Simulation summary

Formula	Space group	Theory	Remark	Highest optical phonon frequency at Γ [1/cm]
Re<sub>2</sub>GaC	C2/m	PET-OMAD-S (machine-learned potential)	without LO-TO splitting	672